Task: estimate the HSE result for an O vacancy defect in theta-Al2O3 (charge +1, spin 1/2, on the O site with 3 Al at a mean 1.83 Å, about Cs symmetry, nucleus: O with 3 Al at 1.76 to 1.84 Å, 3.42 Å from the atom with the most spin, mean of 2 alike) (remark: this charge is never the stable one).
Answer: p-orbital spin population in the atom's PAW sphere 0.012 electrons

Q: What does HSE give for interstitial B in α-quartz SiO2 (P3221) (charge +2, spin 1/2, about C1 symmetry, nucleus: O with 1 B at 1.54 Å and 2 Si at 1.71 to 1.76 Å, 1.54 Å from the atom with the most spin) (remark: this charge is never the stable one)?
A: The p-orbital spin population in the atom's PAW sphere is 0.019 electrons.

Q: What does HSE give for an In-for-Hf substitution in monoclinic HfO2 (P21/c) (charge 0, spin 1/2, about C1 symmetry, nucleus: O with 3 Hf at 2.09 to 2.15 Å and 1 O at 2.33 Å, 2.33 Å from the atom with the most spin) (remark: a lower, rearranged state exists)?
A: The p-orbital spin population in the atom's PAW sphere is 0.256 electrons.

Task: estimate the HSE result for a defect pair of a Si antisite on the N site and a N vacancy defect in β-Si3N4 (P63/m) (charge -1, spin 1/2, on the N site with 3 Si at a mean 1.74 Å and the N site with 3 Si at a mean 1.74 Å, about C1 symmetry, nucleus: N with 3 Si at 1.71 to 1.76 Å, 1.76 Å from the atom with the most spin) (remark: this charge is never the stable one).
Answer: p-orbital spin population in the atom's PAW sphere 0.011 electrons